## CuCdBeGaTe4 (I-4, no. 82)
DFT (r2SCAN) results
total magnetic moment per atom: 0.00 μB/atom

## LaYTi2O4N2 (Pc, no. 7)
DFT (r2SCAN) results
total magnetic moment per atom: 0.00 μB/atom

## Zn2BeTe3 (Cc, no. 9)
hybrid DFT (HSE06) results
total magnetic moment per atom: 0.00 μB/atom

## ScTiN2 (Fd-3m)
DFT (r2SCAN) results
total magnetic moment per atom: 0.00 μB/atom